Computed values

Crystal & Space group & Method & Energy liberated on incorporation of N$_{2}$ [eV per molecule] & First-step gravimetric N$_{2}$ capacity [%] \\
\hline
AlAu$_{5}$Li$_{2}$ & Pbam, No. 55 & r2SCAN & 4.58 & 1.4 \\
Ni$_{3}$Mn$_{4}$As$_{4}$ & P$\bar{4}$3m, No. 215 & r2SCAN & 0.99 & 8.1 \\
C15 LaPt2 & Fd-3m & r2SCAN & 3.03 & 0.4 \\